Calculated properties

Task: estimate the HSE06 result for Cr2Pd3Pt3 [Fmmm] (spin-restricted).
Answer: computed band gap 0.00 eV